compound	system	theory	remark	result	expt.
Al in contact with N-terminated diamond (110)	-	r2SCAN	-	energy per unit interface area 3.95 J/m^2	-
K0.5Ag0.5NbO3/LaAl0.75In0.25O3 on K0.5Ag0.5NbO3(001)	-	a dielectric-dependent hybrid + spin-orbit coupling	-	valence band step from LaAl0.75In0.25O3 to K0.5Ag0.5NbO3 0.380 eV; theoretical bandgap of K0.5Ag0.5NbO3 2.731 eV; theoretical bandgap of LaAl0.75In0.25O3 6.241 eV	-
AlAs1−xSbx (x = 0.3125)/InxGa1−xAs (x = 0.5625) heterojunction grown on InP(001)	-	HSE06 + spin-orbit coupling	-	conduction band step from AlAs0.6875Sb0.3125 to In0.5625Ga0.4375As -0.793 eV; valence band step from In0.5625Ga0.4375As to AlAs0.6875Sb0.3125 -0.130 eV; theoretical bandgap of AlAs0.6875Sb0.3125 1.523 eV; theoretical bandgap of In0.5625Ga0.4375As 0.601 eV	-
SnSe2/PtTeS vdW heterojunction	-	r2SCAN+rVV10 with HSE06 band edges	-	conduction band step from PtTeS to SnSe2 0.106 eV	-
Au (001) coating on Al2O3 (100) (β-gallia structure)	-	r2SCAN+rVV10	this method failed a lab check: a work of adhesion's change between two substrates	work of separation 0.56 J/m^2; adhesion work (no more than twice the surface energy of the metal) 0.56 J/m^2; equilibrium contact angle 127 °	Au on Al2O3 (α): work of adhesion 0.53 J/m² (solid metal, hydrogen atmosphere, high temperature, contact angle)
Cr (110) coating on HfO2 (210) (polar orthorhombic hafnia structure)	-	r2SCAN+rVV10 with HSE06 band edges	-	n-type barrier height 2.33 eV	-
YGe (001)/ZrS3 (001)	-	r2SCAN+rVV10	this method failed a lab check: work of separation	work of separation 1.26 J/m^2	-
a-La0.8P0.2O1.7/4H-SiC interface	-	r2SCAN	a learned potential made the glass	dielectric film density 5.469 g/cm3; ε∞ of the gate dielectric 3.669	-
MoAl5 in contact with ZnTe (110)	-	r2SCAN with HSE06 band edges	this method failed its lab check	n-type barrier height 1.14 eV; p-type barrier height 0.82 eV	-
fcc Co (110)/ZnFe2O4 (110) contact	-	r2SCAN+rVV10 with HSE06 band edges	this method failed a lab check: a barrier's change between two metals on one substrate	n-type barrier height 0.88 eV; p-type barrier height 2.01 eV	-
Si→Sn substitution at the TiSi(010)/Si(110) junction interface	sheet concentration of 1.59×10¹⁴ atoms/cm²	r2SCAN	an idealized interface; this method failed its lab check	Schottky barrier height for electrons 0.35 eV; ΦBp 0.43 eV	-
V3B2 on BeTe(110)	-	r2SCAN with HSE06 band edges	this method failed its lab check	n-type barrier height 1.24 eV; p-type barrier height 1.17 eV	-